First-principles data

1. HfZn3 (Pm-3m): r²SCAN enthalpy of formation -0.22 eV atom⁻¹
2. Th2CdZnAs2N2 (R3m, rhombohedral): r2SCAN+rVV10 enthalpy of formation -1.27 eV atom⁻¹